With ωB97M-V without VV10//ωB97X-D3(BJ), we obtain for gaseous Zn(acac)2 (name: bis(acetylacetonato)zinc) a molecular dipole moment of 0.01 D. With ωB97M-V without VV10//ωB97X-D3(BJ), we obtain for gaseous pyridazine a molecular dipole moment of 4.23 D and an average static electronic dipole polarizability of 8.68 Å3. With PBE0-D3(BJ), we obtain for gaseous dmbd (dmbd: 2,3-dimethylbutadiene) a permanent dipole moment of 0.00 D, an energy of the highest occupied molecular orbital (HOMO) of -6.67 eV, a calculated ΔE_HOMO-LUMO of 5.83 eV, an E_ZPE of 373.1 kJ mol⁻¹ and a standard molar entropy at 298 K of 329 J/(mol K). Calculations on an isolated pair of neutral K and Sr atoms (lowest electronic state found, positive if the Sr end is positive) with scalar-relativistic r2SCAN yield a dipole moment μ at an interatomic distance of 2 Å of -1.47 D, a dipole moment μ at an interatomic distance of 2.2 Å of -1.86 D, a dipole moment μ at an interatomic distance of 2.4 Å of -2.55 D, a dipole moment μ at an interatomic distance of 2.6 Å of -3.02 D, a dipole moment μ at an interatomic distance of 2.8 Å of -3.30 D and a dipole moment μ at an interatomic distance of 3 Å of -3.49 D. Calculations on gaseous SiH2ISiCl2I with ωB97X-D3(BJ) yield a molecular dipole moment of 1.03 D. Calculations on an isolated pair of neutral Mg and Rh atoms (lowest electronic state found, positive if the Rh end is positive) with scalar-relativistic r2SCAN yield a dipole moment μ at an interatomic distance of 1.8 Å of -0.88 D, a dipole moment μ at an interatomic distance of 2 Å of -0.99 D and a dipole moment μ at an interatomic distance of 2.2 Å of -0.85 D. With scalar-relativistic r2SCAN, we obtain for the isolated neutral He–Pb diatomic system (sign convention: + for a positive Pb end, state: lowest found) a dipole moment μ at an interatomic distance of 2.4 Å of -0.27 D and a dipole moment μ at an interatomic distance of 2.6 Å of -0.18 D. With PBE0-D3(BJ), we obtain for gaseous [Zr(SH)4]2 a dipole moment μ of 2.27 D, a HOMO eigenvalue of -7.52 eV, a calculated E_gap (HOMO-LUMO) of 4.37 eV, a vibrational zero-point energy of 194.9 kJ mol⁻¹, a standard molar entropy at 298 K of 652 J/(mol K) and an ω of the strongest IR band (harmonic) of 350 cm⁻¹. Calculations on gaseous GaBC16H32O, the monomer of Ga2(C8H14BO)2(tBu)4 (C8H14BO has SMILES [O-]B1C2CCCC1CCC2) (from the crystal with space group P1, 1 formula unit per primitive cell) with rev-vdW-DF2 yield a molecular dipole moment of 2.18 D. With PBE0-D3(BJ), we obtain for gaseous Hf(iBu)Cl3 a dipole moment μ of 2.56 D, a HOMO eigenvalue of -7.78 eV, a calculated E_gap (HOMO-LUMO) of 6.14 eV, a vibrational zero-point energy of 324.5 kJ mol⁻¹, a standard molar entropy at 298 K of 471 J/(mol K) and an ω of the strongest IR band (harmonic) of 2750 cm⁻¹. With PBE0-D3(BJ), we obtain for gaseous Zn(iPr-fmd)2 (iPr-fmd: N,N'-diisopropylformamidinato) a dipole moment μ of 0.00 D, a HOMO eigenvalue of -5.64 eV, a calculated E_gap (HOMO-LUMO) of 5.45 eV, a vibrational zero-point energy of 1133.2 kJ mol⁻¹, a standard molar entropy at 298 K of 697 J/(mol K) and an ω of the strongest IR band (harmonic) of 1638 cm⁻¹. Calculations on gaseous MoH (name: molybdenum monohydride) with ωB97M-V without VV10//ωB97X-D3(BJ) yield a molecular dipole moment of 2.98 D. With PBE0-D3(BJ), we obtain for gaseous TaCl4(NHiPr) a dipole moment μ of 3.62 D, a HOMO eigenvalue of -8.16 eV, a calculated E_gap (HOMO-LUMO) of 4.97 eV, a vibrational zero-point energy of 304.2 kJ mol⁻¹, a standard molar entropy at 298 K of 502 J/(mol K) and an ω of the strongest IR band (harmonic) of 358 cm⁻¹. Calculations on the isolated neutral Al–Ge diatomic system (sign convention: + for a positive Ge end, state: lowest found) with scalar-relativistic r2SCAN yield a dipole moment μ at an interatomic distance of 0.5 Å of 0.72 D, a dipole moment μ at an interatomic distance of 0.6 Å of -1.28 D, a dipole moment μ at an interatomic distance of 0.7 Å of -0.37 D, a dipole moment μ at an interatomic distance of 0.8 Å of -0.48 D, a dipole moment μ at an interatomic distance of 0.9 Å of -0.68 D and a dipole moment μ at an interatomic distance of 1 Å of -0.86 D. Calculations on the isolated neutral V–Cr diatomic system (sign convention: + for a positive Cr end, state: lowest found) with scalar-relativistic r2SCAN yield a dipole moment μ at an interatomic distance of 1.1 Å of -0.81 D, a dipole moment μ at an interatomic distance of 1.2 Å of -0.75 D, a dipole moment μ at an interatomic distance of 1.3 Å of -0.64 D, a dipole moment μ at an interatomic distance of 1.4 Å of -0.57 D, a dipole moment μ at an interatomic distance of 1.5 Å of -0.78 D and a dipole moment μ at an interatomic distance of 1.6 Å of -0.09 D. With ωB97M-V without VV10//ωB97X-D3(BJ), we obtain for gaseous Rh(CO)(NH3) (name: ammine(carbonyl)rhodium) a molecular dipole moment of 6.20 D. With PBE0-D3(BJ), we obtain for gaseous InMe2(OMe) a dipole moment μ of 2.38 D, a HOMO eigenvalue of -6.92 eV, a calculated E_gap (HOMO-LUMO) of 6.10 eV, a vibrational zero-point energy of 293.6 kJ mol⁻¹, a standard molar entropy at 298 K of 408 J/(mol K) and an ω of the strongest IR band (harmonic) of 1130 cm⁻¹. Calculations on gaseous [NbBr5]2 with PBE0-D3(BJ) yield a dipole moment μ of 0.00 D, a HOMO eigenvalue of -8.06 eV, a calculated E_gap (HOMO-LUMO) of 3.56 eV, a vibrational zero-point energy of 25.4 kJ mol⁻¹, a standard molar entropy at 298 K of 691 J/(mol K) and an ω of the strongest IR band (harmonic) of 310 cm⁻¹. With scalar-relativistic r2SCAN, we obtain for an isolated pair of neutral Be and Hg atoms (lowest electronic state found, positive if the Hg end is positive) a dipole moment μ at an interatomic distance of 0.45 Å of -1.00 D, a dipole moment μ at an interatomic distance of 0.5 Å of -0.98 D, a dipole moment μ at an interatomic distance of 0.6 Å of -1.35 D, a dipole moment μ at an interatomic distance of 0.7 Å of -2.50 D, a dipole moment μ at an interatomic distance of 0.8 Å of -1.17 D and a dipole moment μ at an interatomic distance of 0.9 Å of -0.30 D. Calculations on gaseous Zr(C8H8F3)2Cl2 (C8H8F3 has SMILES FC(F)(F)CC[c-]1cccc1) (from the crystal with space group C2/c, 2 formula units per primitive cell) with rev-vdW-DF2 yield a molecular dipole moment of 8.51 D, a ⟨Zr–Cl⟩ of 2.429 Å and a ⟨Zr–C⟩ of 2.533 Å. Calculations on an isolated pair of neutral Ca and Zr atoms (lowest electronic state found, positive if the Zr end is positive) with scalar-relativistic r2SCAN yield a dipole moment μ at an interatomic distance of 2 Å of -2.99 D, a dipole moment μ at an interatomic distance of 2.2 Å of -1.71 D, a dipole moment μ at an interatomic distance of 2.4 Å of -0.20 D and a dipole moment μ at an interatomic distance of 2.6 Å of 0.58 D. Calculations on gaseous ScCp3 with ωB97X-D3(BJ) yield a molecular dipole moment of 0.01 D. Calculations on gaseous Co(SiH3)Cl with ωB97X-D3(BJ) yield a molecular dipole moment of 1.16 D. Calculations on gaseous Sr(tfac)2 (tfac: trifluoroacetylacetonato) with PBE0-D3(BJ) yield a dipole moment μ of 3.94 D, a HOMO eigenvalue of -7.14 eV, a calculated E_gap (HOMO-LUMO) of 5.15 eV, a vibrational zero-point energy of 467.8 kJ mol⁻¹, a standard molar entropy at 298 K of 677 J/(mol K) and an ω of the strongest IR band (harmonic) of 1683 cm⁻¹.